monoclinic zirconia, interstitial hydrogen atom, charge +1, no free-carrier scattering, 1e20 defects/cm³, averaged over directions by HSE06 (partly with r2SCAN force constants) + T-matrix and Boltzmann transport (remark: the same calculation in r2SCAN missed its lab check on dopants that give free carriers; the defect's scattering is probably a little low; the host's anharmonic force constants fit less well than usual) => kL (T = 300 K, boundary scattering length 20 nm) 4.96 W/mK, kL (T = 300 K, boundary scattering length 100 nm) 7.39 W/mK, kL (T = 300 K, boundary scattering length 1000 nm) 9.86 W/mK
B3 aluminum phosphide, hydrogen-on-phosphorus substitution, neutral, H relaxed off the site, like an interstitial beside a vacancy, 1e20 defects/cm³ by HSE06 (partly with r2SCAN force constants) + T-matrix and Boltzmann transport (remark: the same calculation in r2SCAN missed its lab check) => kL (T = 300 K, boundary scattering length 20 nm) 9.82 W/mK, kL (T = 300 K, boundary scattering length 100 nm) 17.5 W/mK, kL (T = 300 K, boundary scattering length 1000 nm) 26.8 W/mK